Q: What does PBEsol give for Pb2HfNbO6 in I4mm?
A: The mean density of states in a window of roughly ±0.2 eV centred on EF is 0.398 states/eV per atom.

Task: estimate the optB88-vdW result for PdNiAs in P-62m, no. 189 (uniaxial strain ∥ [11-20]: +3.6%, transverse dimensions constant).
Answer: mean density of states in a window of roughly ±0.2 eV centred on EF 0.698 states/eV per atom, strain-induced change in total energy 9.874 meV per atom and uniaxial stress (tension positive) 5.802 GPa

Q: What does PBE+D3(BJ) give for Zn2BiBr in R3m, no. 160?
A: The mean density of states in a window of roughly ±0.2 eV centred on EF is 0.165 states/eV per atom.

Q: What does PBE+D3(BJ) give for TiReS3Se in P3m1 (at 3 GPa)?
A: The mean density of states in a window of roughly ±0.2 eV centred on EF is 0.700 states/eV per atom.

Q: What does r2SCAN+D3(BJ) give for Hf3S2Se3Te in P3m1, no. 156 (remark: doubtful)?
A: The mean density of states in a window of roughly ±0.2 eV centred on EF is 0.108 states/eV per atom.

Task: estimate the r2SCAN result for ZrSi3C2Ge2 in P3m1, no. 156.
Answer: mean density of states in a window of roughly ±0.2 eV centred on EF 0.249 states/eV per atom

Q: What does LDA give for HfVTiO6 in P3m1, no. 156 (external pressure of 10 GPa)?
A: The mean density of states in a window of roughly ±0.2 eV centred on EF is 0.287 states/eV per atom, the near-EF spin polarization is 100 % and the largest atomic spin magnetic moment is 0.968 Bohr magnetons.

Task: estimate the PBE+D3(BJ) result for ZrTe2 in P-3m1, no. 164 ((0001) plane strained biaxially by +2%).
Answer: mean density of states in a window of roughly ±0.2 eV centred on EF 0.314 states/eV per atom, average Fermi velocity 4.848 10⁵ m/s, strain-induced change in total energy 5.272 meV per atom and average in-plane stress (σxx + σyy)/2 (tensile > 0) 1.573 GPa

Q: What does LDA give for Cu3Au-type HfIr3?
A: The mean density of states in a window of roughly ±0.2 eV centred on EF is 0.725 states/eV per atom and the average Fermi velocity is 4.873 10⁵ m/s.

Q: What does PBEsol give for Nb6AlP in Pm-3?
A: The mean density of states in a window of roughly ±0.2 eV centred on EF is 1.097 states/eV per atom.

Q: What does revPBE give for ZrTa2 in Fd-3m, no. 227?
A: The mean density of states in a window of roughly ±0.2 eV centred on EF is 2.109 states/eV per atom.

Task: estimate the vdW-DF-cx result for ScAu2 in P6/mmm, no. 191 (external pressure of 3 GPa).
Answer: mean density of states in a window of roughly ±0.2 eV centred on EF 0.803 states/eV per atom and average Fermi velocity 4.389 10⁵ m/s